Calculated properties

Pt3GaB in R32 / r2SCAN / density 15.08 g/cm³ / energy above competing phases 10 meV/atom / cohesive energy 5.66 eV/atom / states at Fermi level 0.23 per eV per atom
PbGe(BO3)2 in R-3 / r2SCAN / density 5.97 g/cm³ / energy above competing phases 17 meV/atom / cohesive energy 5.69 eV/atom
CoSn3 in Cmce / r2SCAN / density 8.16 g/cm³ / energy above competing phases 91 meV/atom / cohesive energy 3.54 eV/atom / states at Fermi level 0.33 per eV per atom
AgAl3As2Se2 in P-4m2 / r2SCAN / density 4.34 g/cm³ / energy above competing phases 19 meV/atom / cohesive energy 3.72 eV/atom
CdNi$_2$La$_2$ in Cmmm, orthorhombic / r2SCAN / density 7.34 g/cm³ / energy above competing phases -12 meV/atom / cohesive energy 3.99 eV/atom / states at Fermi level 0.72 per eV per atom
antipovite (Cu$_5$O$_{10}$P$_2$) / r2SCAN+U+rVV10 / density 4.89 g/cm³
CdY$_4$S$_2$ in Cmcm, orthorhombic / PBEsol / density 5.24 g/cm³ / energy above competing phases 3 meV/atom / states at Fermi level 0.77 per eV per atom
MoNbSe$_4$ in Pmmn, orthorhombic / r2SCAN+rVV10 / density 6.50 g/cm³ / energy above competing phases 16 meV/atom / cohesive energy 4.80 eV/atom
BiTmTe$_3$ in P2$_1$/m, monoclinic / r2SCAN+D4 / density 7.22 g/cm³ / energy above competing phases 28 meV/atom
TaV15P64 in C2 / r2SCAN / density 3.66 g/cm³ / energy above competing phases 9 meV/atom / cohesive energy 4.12 eV/atom
Y6RhBi2 in P-62m, no spin / r2SCAN / density 6.88 g/cm³ / cohesive energy 4.58 eV/atom / states at Fermi level 1.268 per eV per atom
NaFeAs2O7 in C2 / r2SCAN+U / density 4.19 g/cm³ / energy above competing phases -12 meV/atom
ZnAg$_3$Ca$_4$ in Pmm2, orthorhombic / OFR2 / density 4.42 g/cm³
Ni$_3$La$_2$Ge in R-3m, rhombohedral / r2SCAN / density 8.35 g/cm³ / energy above competing phases 153 meV/atom / cohesive energy 4.66 eV/atom / states at Fermi level 0.82 per eV per atom
Mg5SeS4 in I4/mmm / r2SCAN+rVV10 / density 3.03 g/cm³ / energy above competing phases 11 meV/atom / cohesive energy 4.05 eV/atom
CuTa$_{26}$ in Im-3m, cubic, ISPIN = 1 / r2SCAN / density 16.41 g/cm³ / cohesive energy 7.78 eV/atom / states at Fermi level 1.086 per eV per atom
Y$_6$Sb$_5$Se in C2/m, monoclinic / r2SCAN / density 5.84 g/cm³ / energy above competing phases -6 meV/atom / cohesive energy 4.85 eV/atom / states at Fermi level 0.19 per eV per atom
FeCoB in Fmmm / r2SCAN / density 7.87 g/cm³ / energy above competing phases 45 meV/atom / cohesive energy 5.41 eV/atom / states at Fermi level 0.51 per eV per atom
OsMn$_4$V$_5$ in P4/mmm, tetragonal / r2SCAN / density 8.29 g/cm³ / energy above competing phases 15 meV/atom / cohesive energy 4.69 eV/atom / states at Fermi level 0.63 per eV per atom
Sm2Ir2Cd in Immm / r2SCAN / density 11.96 g/cm³ / energy above competing phases -25 meV/atom / states at Fermi level 0.57 per eV per atom
Cu$_2$GeTe$_3$ in Cc, monoclinic / r2SCAN+rVV10 / density 6.11 g/cm³ / energy above competing phases 17 meV/atom / cohesive energy 3.40 eV/atom; vs experiment: Cu2GeTe3 (phase not stated): density 5.92 g/cm³
Tl2Ag2GeTe4 in Ibam / r2SCAN+rVV10 / density 7.27 g/cm³ / energy above competing phases 23 meV/atom / cohesive energy 2.94 eV/atom
ZrGe2 in Cmcm / r2SCAN / density 7.17 g/cm³ / energy above competing phases -43 meV/atom / cohesive energy 5.11 eV/atom / states at Fermi level 0.26 per eV per atom
TaBi$_8$Sb$_7$O$_{32}$ in P-1, triclinic / r2SCAN / density 8.39 g/cm³ / energy above competing phases 1 meV/atom / cohesive energy 4.40 eV/atom
AgPd$_2$Mg in Fm-3m, cubic / r2SCAN / density 9.04 g/cm³ / energy above competing phases 9 meV/atom / cohesive energy 3.63 eV/atom / states at Fermi level 0.17 per eV per atom
mullite-type Mn$_2$GdO$_5$ / r2SCAN / density 6.50 g/cm³ / energy above competing phases -73 meV/atom / cohesive energy 5.78 eV/atom; vs experiment: density 6.46 g/cm³ (X-ray)
MoAlO$_3$ in P2$_1$/m, monoclinic / r2SCAN+U+rVV10 / density 4.82 g/cm³ / energy above competing phases 108 meV/atom
Fe6AlGe in R-3m / r2SCAN / density 7.52 g/cm³ / energy above competing phases 50 meV/atom / cohesive energy 4.51 eV/atom / states at Fermi level 0.93 per eV per atom
double perovskite BiYBa$_2$O$_6$ / r2SCAN+rVV10 / density 7.03 g/cm³ / energy above competing phases 7 meV/atom / cohesive energy 5.56 eV/atom
Sr$_6$CdHfB$_6$O$_{18}$ in R-3, rhombohedral / r2SCAN / density 4.83 g/cm³ / energy above competing phases -2 meV/atom / cohesive energy 6.33 eV/atom
W$_4$Cu$_3$LiO$_{16}$ in P1, triclinic / r2SCAN / density 7.44 g/cm³ / energy above competing phases 32 meV/atom / cohesive energy 5.64 eV/atom
Al$_{10}$MgO$_{16}$ in R3m, rhombohedral / r2SCAN / density 3.65 g/cm³ / energy above competing phases 30 meV/atom / cohesive energy 6.34 eV/atom